{"formula": "BaCuSi", "sg": "P213", "case": "(001) surface, 13.1 Å film", "xc": "HISS", "DOS within ~0.2 eV of E_F [states/eV per atom]": 0.457}
{"formula": "ordered LaIn0.5Ga0.5", "sg": "#123", "case": "(110) surface plane, slab thickness = 10.7 Å", "xc": "HISS+SOC", "DOS within ~0.2 eV of E_F [states/eV per atom]": 0.583}
{"formula": "K1 La1 Nb2 O6", "sg": "#121", "case": "(100) surface plane, slab thickness = 5.6 Å", "xc": "DFT (r2SCAN)", "DOS within ~0.2 eV of E_F [states/eV per atom]": 0.516}
{"formula": "YTaN2", "sg": "R-3m", "case": "(10-10) surface, 5.6 Å film", "xc": "N12", "DOS within ~0.2 eV of E_F [states/eV per atom]": 0.532}
{"formula": "Hf3 Zn2", "sg": "#123", "case": "(101) surface plane, slab thickness = 12.7 Å", "xc": "optPBE-vdW", "DOS within ~0.2 eV of E_F [states/eV per atom]": 0.861}
{"formula": "Co3PdNi", "sg": "Cmcm", "xc": "DFT (r2SCAN)", "DOS within ~0.2 eV of E_F [states/eV per atom]": 0.737, "spin polarisation near the Fermi level [%]": -63.10, "maximum local spin moment [μB]": 2.014}
{"formula": "MgPt4Pd4", "sg": "I4/mmm", "xc": "MVS", "DOS within ~0.2 eV of E_F [states/eV per atom]": 0.950}
{"formula": "YTi2Co3", "sg": "P4/mmm", "case": "(110) surface, 10.5 Å film", "xc": "optB86b-vdW", "DOS within ~0.2 eV of E_F [states/eV per atom]": 0.948}
{"formula": "Co3 Nb1", "sg": "#59", "case": "(001) surface plane, slab thickness = 9.0 Å", "xc": "DFT (r2SCAN)", "DOS within ~0.2 eV of E_F [states/eV per atom]": 0.968, "spin polarisation near the Fermi level [%]": -53.71, "maximum local spin moment [μB]": 1.704}
{"formula": "Co3 Ga2 Ge2", "sg": "#71", "xc": "DFT-PBEsol", "DOS within ~0.2 eV of E_F [states/eV per atom]": 0.546}
{"formula": "Co1 Cr1 P1", "sg": "#62", "case": "(010) surface plane, slab thickness = 3.5 Å", "xc": "hybrid DFT (HSE06)", "DOS within ~0.2 eV of E_F [states/eV per atom]": 0.205, "spin polarisation near the Fermi level [%]": 91.91, "maximum local spin moment [μB]": 3.348}
{"formula": "Ca2 In1 Pt2", "sg": "#15", "case": "(010) surface plane, slab thickness = 11.3 Å", "xc": "hybrid DFT (HSE06)", "DOS within ~0.2 eV of E_F [states/eV per atom]": 0.369}
{"formula": "SrScHfPt2", "sg": "I-4m2", "case": "(100) surface, 6.8 Å film", "xc": "mBEEF", "DOS within ~0.2 eV of E_F [states/eV per atom]": 0.907}
{"formula": "Ti2Ru", "sg": "Cmcm", "case": "(110) surface, 8.9 Å film", "xc": "DFT-PBEsol", "DOS within ~0.2 eV of E_F [states/eV per atom]": 0.986}
{"formula": "Co1 Pd1 Ti2", "sg": "#123", "xc": "DFT-PBEsol", "DOS within ~0.2 eV of E_F [states/eV per atom]": 1.194, "mean Fermi velocity ⟨v_F⟩ [10⁵ m/s]": 2.185, "spin polarisation near the Fermi level [%]": 6.40, "modulus of rigidity (Hill average) [GPa]": 47.08, "Hill-averaged Young's modulus [GPa]": 129.8, "elastic stiffness coefficient c11 [GPa]": 240.3}
{"formula": "Ge4C", "sg": "R-3m", "case": "(11-20) surface, 3.7 Å film", "xc": "DFT-PBEsol", "DOS within ~0.2 eV of E_F [states/eV per atom]": 0.520}